DFT results

compound & symmetry & method & result \\
\hline
Ba$_3$Ca$_2$Si$_2$N$_6$ & C2/c, no. 15 & r2SCAN meta-GGA & hole mass (at 18° from a) 0.98 m_e; hole mass (at 18° from the normal to the ab plane) 2.1 m_e; hole mass (along b) 7.4 m_e \\
Tl2UO2F4 & C2/m & r2SCAN+rVV10 & hole mass (at 4° from [101]) 1.2 m_e; hole mass (at 26° from c) 2.3 m_e; hole mass (along b) 3.3 m_e \\
LiHgPO4 & P-421m & r2SCAN meta-GGA & hole mass (in the ab plane) 1.2 m_e \\
BaMg$_2$Bi$_2$ & I4/mmm, no. 139 & r2SCAN+rVV10 & hole mass (in the ab plane) 1.8 m_e; hole mass (along c) 0.11 m_e \\
C$_8$H$_{24}$AsGaSi$_2$ & P-1, no. 2 & r2SCAN+rVV10 & hole mass (at 8° from b) 6.6 m_e; hole mass (at 12° from the normal to the ab plane) 26 m_e \\
YGaCl4 & C2/c & r2SCAN+rVV10 & hole mass (at 11° from c) 1.8 m_e; hole mass (at 11° from the normal to the bc plane) 13 m_e; hole mass (along b) 35 m_e \\
CsIn$_2$Br$_3$ & Pmc2$_1$, no. 26 & r2SCAN+rVV10 & hole mass (along a) 0.39 m_e; hole mass (along c) 0.75 m_e; hole mass (along b) 1.9 m_e \\
Li$_2$AgBiCl$_6$ & R3, no. 146 & r2SCAN meta-GGA & hole mass (in the ab plane) 4.2 m_e; hole mass (along c) 4.7 m_e \\
C$_{13}$H$_{18}$BrClO$_3$ & P2$_1$, no. 4 & r2SCAN+rVV10 & hole mass (along b) 12 m_e; hole mass (at 24° from [101]) 23 m_e; hole mass (along [10−1]) 39 m_e \\
Ga$_2$AlSb$_3$ & I-4m2, no. 119 & r2SCAN+rVV10 & hole mass (in the ab plane) 0.31 m_e; hole mass (along c) 0.32 m_e \\
CdGa2Se3S & P1 & r2SCAN+rVV10 & hole mass (at 7° from [011]) 0.52 m_e; hole mass (at 13° from [110]) 1.2 m_e; hole mass (at 14° from [1−11]) 3.0 m_e \\
AgRhSe$_2$ & R-3m, no. 166 & r2SCAN meta-GGA & hole mass (in the ab plane) 1.7 m_e; hole mass (along c) 1.2 m_e \\
K2Fe2O(BO3)2 & P321 & r2SCAN+U & hole mass (in the ab plane) 8.4 m_e \\
C3H7ClOSn & P21/c & r2SCAN+rVV10 & hole mass (at 2° from c) 2.6 m_e; hole mass (along b) 7.7 m_e; hole mass (at 2° from the normal to the bc plane) 9.1 m_e \\
SrBe2N2 & I4/mcm & r2SCAN meta-GGA & hole mass (in the ab plane) 1.7 m_e; hole mass (along c) 13 m_e \\
FeGeF$_6$ & P-1, no. 2 & r2SCAN+U & hole mass (along [1−10]) 23 m_e \\